First-principles data

Q: What does DFT (r2SCAN) give for Rh2CsAs2 [I4/mmm]?
A: The transport spin polarization (negative if minority spins dominate) is 0.0 %.

Task: estimate the DFT (PBEsol) result for Cs2Se2 [Immm].
Answer: volume 46.3 Å3/atom

Task: estimate the DFT (r2SCAN) result for rock-salt ThN [Fm-3m].
Answer: ρ(300 K) for 8 nm × 8 nm wire from r2SCAN 30.6 μΩ-cm

Task: estimate the r²SCAN+rVV10 result for K2LiAlCl6 [Fm-3m].
Answer: net magnetic moment μ 0.00 μB/atom

Task: estimate the hybrid DFT (HSE06) result for TiYNaO4 [Pnma].
Answer: calculated band gap Eg 4.41 eV

Q: What does DFT (r2SCAN) give for MgLi2GeO4 [C2/m]?
A: The formation energy is -2.31 eV atom⁻¹.

Q: What does r²SCAN+rVV10 give for ZrBiSbS5 [Cm]?
A: The volume is 26.4 Å3/atom.

Task: estimate the DFT (r2SCAN) result for Li2LuPd2 [I4/mmm].
Answer: volume 16.9 Å3/atom

Task: estimate the DFT-LDA result for Zr2NbAu [P42/mmc].
Answer: formation energy -0.32 eV atom⁻¹

Q: What does DFT-LDA give for W4K2O13 [P6]?
A: The minimum principal piezoelectric strain coefficient for a field along the polar axis is -20.5 pC/N, the max. thickness-shear k² is 19.3 %, the maximum effective transverse piezoelectric coefficient e31,f is 3.36 C m⁻² and the maximum piezoelectric energy-harvesting FOM (e31,f)²/(ε_0ε_r) is 18.8 GPa.

Q: What does HSE06 with spin-orbit coupling give for BiMg2RbTe [I4mm]?
A: The offset of the lowest direct bandgap above the fundamental bandgap (HSE06 hybrid functional with spin–orbit interaction) is 0.04 eV and the SOC-induced band gap narrowing (HSE06) is 0.36 eV.

Task: estimate the DFT (r2SCAN) result for VTi2B4 [Imm2].
Answer: ρ(300 K) for 8 nm × 8 nm wire from r2SCAN 18.6 μΩ-cm

Q: What does r²SCAN+rVV10 give for BeNaF3 [P21]?
A: The formation energy is -3.33 eV atom⁻¹.

Task: estimate the phonons alone in PBEsol, at 300 K result for ScLuAs2 [R-3m].
Answer: electron MFP at 300 K 28.5 nm

Q: What does hybrid DFT (HSE06) give for NaGeAsTe3 [P3m1]?
A: The calculated Eg (direct) is 1.07 eV.

Q: What does r²SCAN+rVV10 give for Lu2AsO4N3 [P-1]?
A: The formation energy is -2.07 eV atom⁻¹.

Q: What does DFT (r2SCAN) give for Li2NiP2 [I-4m2]?
A: The volume is 13.4 Å3/atom.

Task: estimate the DFT (r2SCAN) result for InGaN2 [Pna21].
Answer: calculated density 6.63 g cm⁻³, formation energy ΔEcp relative to the most competing phases 16 meV atom⁻¹ and atomization energy per atom 4.06 eV atom⁻¹

Task: estimate the DFT (PBEsol) result for Cd4AgRbAs2 [R-3m].
Answer: phonon-limited electrical resistivity at 300 K in the lowest-resistivity direction 8.01 μΩ-cm, resistivity anisotropy ρ_max/ρ_min 76.61, phonon contribution to the electrical resistivity at 77 K (Ziman formula) 2.56 μΩ-cm, temperature coefficient of the phonon-limited resistivity at 300 K 0.34 % per K, Drude scattering time τ at 300 K 29.1 fs and Drude plasma frequency ωp from PBEsol 3.75 eV

Q: What does r²SCAN+rVV10 give for BaCs4As2 [P42/mcm]?
A: The net magnetic moment μ is 0.00 μB/atom.

Task: estimate the r²SCAN+rVV10 result for LaBr4O2(ClO2) [Pc].
Answer: static k value 14.8

Q: What does hybrid DFT (HSE06) give for W2Au3Rb7O8 [Cm]?
A: The calculated band gap Eg is 3.17 eV.

Q: What does DFT (PBE) give for Li2Sr2As2Te [R-3m] (gap: own, wavelength: 589, thickness: 500)?
A: The calculated energy of the absorption threshold above the fundamental gap is 0.69 eV, the calculated Kane parameter Ep for the transition across the lowest direct bandgap is 0.56 eV, the polarization-dependent absorption edge shift is 0.11 eV, the absorption coefficient at 589 nm is 11.50 per μm and the theoretical maximum solar cell efficiency for a film 500 nm thick is 1.5 %.

Task: estimate the r²SCAN+rVV10 result for Al2MgSe4 [R-3m].
Answer: volume 23.9 Å3/atom